First-principles data

Crystal & System & Functional & Remark & 0 K thermochemical limit for the reaction [eV] \\
\hline
gas-phase ion-pair formation e⁻ + Al(MeCp)Me2 → AlMe2⁺ + MeCp⁻ + e⁻ & - & PBE0-D3(BJ)//ωB97X-D3(BJ) & not checked against measurements & 7.90 \\
the gas-phase dissociative ionization e⁻ + Si(tBu)Cl3 → SiCl3 + tBu⁺ + 2 e⁻ & - & B2GP-PLYP-D3(BJ)//ωB97X-D3(BJ) & not checked against measurements & 10.35 \\
dissociative ionization of gas-phase SeBr2 by electron impact to give SeBr⁺ + Br + 2e⁻ & - & ωB97M-V//ωB97X-D3(BJ) & not checked against measurements & 11.02 \\
EI fragmentation pathway GaF + e⁻ → Ga⁺ + F + 2e⁻ (gas phase) & - & CCSD(T)//ωB97X-D3(BJ) & not checked against measurements & 11.97 \\
gas-phase dissociative electron attachment e⁻ + Htriaz → CH3CHNNNHCH(CH3)2 + CH3⁻ & parent molecule: 1,3-diisopropyltriazene & r2SCAN-D4//ωB97X-D3(BJ) & not checked against measurements & 2.72 \\
gas-phase dissociative electron attachment e⁻ + SiMe2(SiH3) → SiMe2⁻ + SiH3 & - & B2GP-PLYP-D3(BJ)//ωB97X-D3(BJ) & not checked against measurements & 1.90 \\
ionizing collision of an electron with a free Zr(O)H molecule producing ZrH + O⁺ + 2e & - & B2GP-PLYP-D3(BJ)//ωB97X-D3(BJ) & not checked against measurements; a ground state's spin is unsure & 21.81 \\
dipolar dissociation (DD) channel e⁻ + InCl2(NiPr2) → Cl⁻ + [InCl(NiPr2)]⁺ + e⁻ (gas phase) & - & PBE0-D3(BJ)//ωB97X-D3(BJ) & not checked against measurements & 6.85 \\
the gas-phase dissociative ionization e⁻ + InH2(hmds) → InH2 + hmds⁺ (rearranged) + 2 e⁻ & hmds: bis(trimethylsilyl)amido & r2SCAN-D4//ωB97X-D3(BJ) & not checked against measurements & 9.03 \\
gas-phase dissociative electron attachment e⁻ + InEt3 → InEt2⁻ + C2H5 & - & CCSD(T)//ωB97X-D3(BJ) & not checked against measurements & 1.13 \\
gas-phase dissociative electron attachment e⁻ + Mg(NH2)(NEt2) → Mg(NEt2)⁻ + NH2 & - & r2SCAN-D4//ωB97X-D3(BJ) & not checked against measurements & 2.45 \\
the gas-phase dissociative ionization e⁻ + Hf(NMe2)3(NEtMe) → Hf(NMe2)3⁺ + NEtMe + 2 e⁻ & - & r2SCAN-D4//ωB97X-D3(BJ) & not checked against measurements & 9.09 \\